First-principles data

When the barium lanthanum iron oxide Ba2LaFeO6 (Fm-3m, no. 225) is calculated with r²SCAN with spin–orbit coupling, the MAE density is -0.037 MJ/m³ and the magnetocrystalline anisotropy energy is -0.034 meV per magnetic atom.
When double perovskite La2CoRuO6 is calculated with r²SCAN+U, the electron density-of-states effective mass is 5.0 mₑ, the CB effective density of states at 300 K is 2.8e+20 per cm³, the energy separation to the next conduction band of the same spin is 0.00 eV, the effective mass of holes is 4.3 mₑ, the density-of-states mass m_d* for holes is 6.8 mₑ and the N_v at 300 K is 4.4e+20 per cm³.